When a (100)-oriented surface of tetragonal Hf4CN2 (space group I4/mmm) (thickness t = 8.9 Å) is calculated with LDA, the electron work function is 3.2 eV.
When the (001) surface of Al (space group Fm-3m) (16.1 Å film) is calculated with SCAN, the computed band gap Eg is 0.0 eV. In experiments on bulk Al (Fm-3m), the band gap is 0 eV (a metal, no gap).
We ran PBE on Be incorporated on the Ga sublattice (BeGa) in GaAs (substituted fraction x = 1/16) (remark: doubtful) and found that its energy of substitution is 0.6 eV.
When a neutral H interstitial in theta-TaN (space group P-6m2) (36-atom cell, Ta-rich) is calculated with BLYP (remark: doubtful: it includes the strain energy of another functional's geometry), the E_form is 1.3 eV.
We ran r2SCAN+SOC on a (11-20)-oriented surface of rhombohedral PbSiGe2 (space group R3m) (thickness t = 12.7 Å) and found that its density of states within about 0.2 eV of the Fermi energy is 0.251 states/eV per atom.
We ran HSE06 on a (11-20)-oriented surface of rhombohedral ordered CdS0.25Se0.25Te0.5 (space group R3m) (thickness t = 4.4 Å) and found that its valence band maximum below the vacuum level is 6.1 eV.
We ran LDA on Cu incorporated on the Ag sublattice (CuAg) in tetragonal RuNi2AgAl4 (space group P4/mmm) (substituted fraction x = 1/4) and found that its energy of substitution is -0.6 eV.
We ran r2SCAN on Sb incorporated on the Ge sublattice (SbGe) (site 5 of 5) in monoclinic ordered Si0.5Ge2.5N4 (space group Pm) (substituted fraction x = 1/10) (remark: doubtful) and found that its net μ_spin per cell is 0.333 μB and its largest local spin magnetic moment μ_spin is 0.068 μB.
We ran r2SCAN on a (010)-oriented surface of orthorhombic NbMo (space group Cmmm) (thickness t = 6.9 Å) and found that its surface energy per unit area is 2.7 J/m².
We ran PBE on a (11-20)-oriented surface of NiAs-type CrSb (thickness t = 6.0 Å) and found that its mean NN distance is 2.696 Å, its height difference between the highest and lowest nuclei in the film is 4.004 Å and its shortest interatomic contact is 2.690 Å.
When a (10-10)-oriented surface of hexagonal Na3Sb (space group P6_3/mmc) (thickness t = 13.9 Å) is calculated with PBE, the electron work function is 3.2 eV.
We ran r2SCAN on Al incorporated on the Ge sublattice (AlGe) (site 1 of 5) in triclinic ordered Si1.75Ge1.25N4 (space group P1) (substituted fraction x = 1/5) (remark: doubtful: the moment doesn't fit the electron count, so bands are partly filled on this k-mesh) and found that its net μ_spin per cell is 0.500 μB and its largest local spin magnetic moment μ_spin is 0.130 μB.
We ran LDA on Al incorporated on the B sublattice (AlB) in hexagonal ReB2 (substituted fraction x = 1/16) (remark: doubtful: it includes the strain energy of another functional's geometry) and found that its energy of substitution is 3.5 eV.
When cubic Mn2FeSi (space group Fm-3m) is calculated with TPSS (remark: not the ground state), the density of states within about 0.4 eV of the Fermi energy is 0.865 states/eV per atom, the spin polarization near the Fermi level is 23.68 % and the largest local spin magnetic moment μ_spin is 2.040 μB.
We ran PBEsol on a neutral N vacancy (VN) (site 2 of 6) in monoclinic InGa5N6 (space group Cm) (pure-element reservoirs, 36-atom supercell) and found that its E_form is 3.8 eV.
When wurtzite AlP (space group P6_3mc) is calculated with GFN1-xTB (tight binding), the mean atomic volume is 22 Å³ per atom.
We ran PET-OMat-S (machine-learned potential) on La2PtAu (space group Amm2) and found that its bulk modulus K is 75 GPa.
When an ultrathin sheet of ScSbSeTe2 is calculated with r2SCAN, the lattice constant a is 4.146 Å and the geometric thickness (center to center of the outermost atoms) is 6.953 Å.
We ran vdW-DF-cx on a neutral Se-on-S antisite defect (Se_{S}) (next to 3 V) in trigonal WVS2Se2 (space group P3m1) (24 atoms per supercell) and found that its density of states within about 0.4 eV of the Fermi energy is 0.320 states/eV per atom, its spin polarization near the Fermi level is -15.21 %, its net μ_spin per cell is 3.039 μB and its largest local spin magnetic moment μ_spin is 0.697 μB.
When cubic SrTiO3 (space group Pm-3m) is calculated with SevenNet-0 (machine-learned potential), the Hill shear modulus is 98.94 GPa, the Young's modulus E in the Hill approximation is 247.8 GPa, the elastic stiffness c11 is 302.2 GPa, the elastic stiffness c12 is 99.18 GPa, the elastic stiffness c44 is 97.28 GPa and the νH is 0.252. When SrTiO3 (Pm-3m) is measured, the shear modulus is 117 GPa (cubic perovskite), the Young's modulus is 267 GPa, the C11 is 318.1 GPa (cubic, single crystal), the C12 is 102.5 GPa (cubic, single crystal), the C44 is 123.6 GPa (single crystal, 293 K, ultrasonic) and the Poisson's ratio is 0.232 (bulk).
We ran PBEsol on SnSiO4 (space group P-421m) and found that its ΔEf is -2.2 eV per atom.
When a (110)-oriented surface of tetragonal Zn2SiO4 (space group I-42d) (thickness t = 9.9 Å) is calculated with PBEsol, the surface energy per unit area is 1.0 J/m².
When a (0001)-oriented surface of rhombohedral Ni2O3 (space group R-3c) (thickness t = 6.6 Å) is calculated with r2SCAN, the E_vac − E_CBM is 5.5 eV.
We ran PBEsol on tetragonal ordered Ba0.5Sr0.5TaO3 (space group P4/mmm) and found that its density of states within about 0.4 eV of the Fermi energy is 0.233 states/eV per atom.